First-principles data

[r²SCAN with HSE06 band edges] beta-SiC, lanthanum substitutional on carbon (La_C), under the most favorable growth conditions for the defect (remark: further charges may be stable): defect formation energy at mid-gap = 11.30 eV
[r²SCAN+rVV10 with HSE06 band edges] Ag2BeSnSe4 [I-42m, #121], antimony substitutional on tin (Sb_Sn), under the most favorable growth conditions for the defect (remark: further charges may be stable): defect formation energy at mid-gap = 0.82 eV
[r²SCAN with HSE06 band edges] Ag3PS4 [Pmn21], interstitial Ag, in the growth that favours it most: defect formation energy at mid-gap = 0.93 eV
[r²SCAN with HSE06 band edges] NaGaO2 [Pna21], Si on Ga's site, in the growth that favours it most: defect formation energy at mid-gap = -1.20 eV